Simulation summary

Crystal & Case & Functional & Remark & Result \\
\hline
one extra W atom in porous carbon-doped silicon oxide (SiCOH) with two methyl groups for each three Si & charge q = +2, E$_{F}$ − E$_{VBM}$ = E$_{g}$/2, mean of the per-cell minimum-energy sites & r²SCAN & not checked against measurements; the glass is a bond-switching model & heat of solution relative to bulk W 7.63 eV; dissolution energy with respect to a free W atom -0.30 eV \\
zinc-blende cadmium(II) telluride & silver–phosphorus defect pair ($\mathrm{Ag_{Cd}}$–$\mathrm{P_{Te}}$), charge -1, C3v symmetry, local vibrational mode: the highest of 2, 2-fold degenerate & RPBE at r2SCAN's lattice & - & harmonic frequency calculated in the 64-atom host supercell with one k-point 296 cm-1 \\